Computed values

Calculations on N(CH3)2 adsorbed on Si-terminated C54-TiSi2(111) precovered with 17.6 Si per nm² (1.36 nm² cell) with RPBE//rev-vdW-DF2 (remark: the same calculation in rev-vdW-DF2 missed its lab check on clean surfaces; the surface itself rearranges; the layer rearranges into a lower form than its reference; the layer has a lower arrangement that the search missed; the search may have missed a lower arrangement of the layer) yield a reaction energy to form it from the gases CH₄, NH₃ and H₂ of 1.68 eV and a weakening of adsorption relative to the clean surface (positive if weaker) of -0.43 eV.

Calculations on the reaction Ge-H* + SnCl4 → Ge-Cl* + SnHCl3 on Ge(100) (2×1) reconstructed surface with every dimer atom capped by one H (simulation cell cross-section 1.28 nm²) with optB88-vdW//r²SCAN+rVV10 (remark: r2SCAN+rVV10 missed its lab check on barriers) yield an ETS − EIS, with the adsorbed state as initial state (IS) of 0.71 eV and an apparent barrier (transition state vs. separated reactants) of 0.17 eV.